Simulation summary

Task: estimate the GGA-PBEsol result for the band of the Si-O stretch of OH bonded to Si (mixed with the motion of the slab's own bonds; bend of OH bonded to Si; the higher in wavenumber of 2 such; 6 modes per cell) at the reacting site before the step O-MoOCl3* + H2O → O-MoOCl2(OH)* + HCl (earlier: MoOCl4 binds at O-H and loses Cl as HCl) on hydroxylated α-cristobalite SiO$_{2}$(101) (single silanols, 4.9 OH/nm²) (computational cell 1.6 nm² in area) (remark: not checked against measurements).
Answer: IR band intensity per simulation cell (electric field along the surface normal) 570 km/mol

Task: estimate the GGA-PBEsol result for the band of the scissor of NH2 bonded to Si (mixed with the scissor of NH2 bonded to Hf and Si; one mode per cell) at the reacting site after the step N-H* + N-HfCl3* → (N)2HfCl2* + HCl (earlier: HfCl4 binds at N-H and loses Cl as HCl) on β-Si$_{3}$N$_{4}$(0001) with surface densities of 6.0 nm⁻² for NH$_{2}$ and 6.0 nm⁻² for NH (computational cell 1.5 nm² in area) (remark: not checked against measurements; another conformer than in r2SCAN+rVV10; the product may have lower forms; rough, from few k-points).
Answer: infrared intensity per cell, sum of the two in-plane polarizations 40 km/mol

Task: estimate the GGA-PBEsol result for the band of the O-H stretch of hydrogen-bonded OH bonded to two Al (the lower in wavenumber of 2 such; one mode per cell) at the reacting site after the step O-SiMe3* + ZnEt2 → O-ZnEt* + SiMe3Et (earlier: SiMe3(NMe2) binds at O-H and loses NMe2 as HNMe2) on hydroxylated α-Al2O3(0001), with 15.3 bridging OH per nm² (1.4 nm² cell) (remark: not checked against measurements; another conformer than in r2SCAN+rVV10; the product may have lower forms; rough, from few k-points).
Answer: infrared intensity per cell, sum of the two in-plane polarizations 910 km/mol

Task: estimate the r2SCAN+rVV10 result for the band of the C-C stretch of CH bonded to two C and Ru (the highest in wavenumber of 5 such; 2 modes per cell) at the reacting site after the step RuCp2 → Ru(C5H5)* + C5H5* on adsorbate-free Ru(0001) (computational cell 1.0 nm² in area) (remark: not checked against measurements; the product may have lower forms).
Answer: IR band intensity per simulation cell (electric field along the surface normal) 0.4 km/mol

Task: estimate the r2SCAN+rVV10 result for the band of the C-H stretch of CH bonded to two C and two Mo (4 modes per cell) at the reacting site after the step RuCp2 → Ru(C5H5)* + C5H5* on adsorbate-free Mo(110) (computational cell 1.1 nm² in area) (remark: not checked against measurements; the product may have lower forms).
Answer: IR band intensity per simulation cell (electric field along the surface normal) 0.6 km/mol

Q: What does GGA-PBEsol give for the band of the antisymmetric C-H stretch of CH3 bonded to N (2 modes per cell) at the reacting site after the step SiMe3(NMe2) → SiMe3* + NMe2* on bare InAs(110) (1.6 nm² cell) (remark: not checked against measurements; the product may have lower forms; rough, from few k-points)?
A: The infrared intensity per cell, sum of the two in-plane polarizations is 49 km/mol.

Task: estimate the rev-vdW-DF2 result for the band of the rock of CH2 bonded to C and N (mixed with the rock of CH3 bonded to C; one mode per cell) at the reacting site after the step N-H* + Hf(NEtMe)4 → N-Hf(NEtMe)3* + HNEtMe on (2×1)-reconstructed Si(100) surface with each dimer capped by one NH$_{2}$ and one H and all NH$_{2}$ on the same side of the row (computational cell 1.2 nm² in area) (remark: not checked against measurements; the product may have lower forms).
Answer: IR band intensity per simulation cell (electric field along the surface normal) 0.0 km/mol

Q: What does GGA-PBEsol give for the band of the antisymmetric N-H stretch of NH2 bonded to Hf (2 modes per cell) at the reacting site before the step N-H* + N-Hf(NH2)3* → (N)2Hf(NH2)2* + NH3 (earlier: HfCl4 binds at N-H and loses Cl as HCl, then NH3 replaces the grafted group's Cl with NH2, releasing HCl (three times)) on AlN(10-10), with one NH2 on each top Al and one H on each top N (0.9 nm² cell) (remark: not checked against measurements; another conformer than in r2SCAN+rVV10)?
A: The IR band intensity per simulation cell (electric field along the surface normal) is 6.5 km/mol.

Q: What does GGA-PBEsol give for the band of the Al-O stretch of OH bonded to Al and Zn (mixed with the Al-O stretch of OH bonded to Al and In; one mode per cell) at the reacting site after the step O-AlCl2* + H2O → O-AlCl(OH)* + HCl (earlier: AlCl3 monomer binds at O-H and loses Cl as HCl) on a-InGaZnO$_{4}$ surface at a coverage of 6.9 OH/nm² (computational cell 1.2 nm² in area) (remark: not checked against measurements; one small patch, and a learned potential made the glass; the product may have lower forms; rough, from few k-points)?
A: The infrared intensity per cell, sum of the two in-plane polarizations is 110 km/mol.

Q: What does rev-vdW-DF2 give for the band of the bend of OH bonded to two Hf (the 4th highest in wavenumber of 7 such; one mode per cell) at the reacting site after the step O-HfCl3* + H2O → O-HfCl2(OH)* + HCl (earlier: HfCl4 binds at O-H and loses Cl as HCl) on a-HfO$_{2}$ surface at a coverage of 6.7 OH/nm² (computational cell 1.2 nm² in area) (remark: not checked against measurements; one small patch, and a learned potential made the glass; the product may have lower forms)?
A: The IR band intensity per simulation cell (electric field along the surface normal) is 50 km/mol.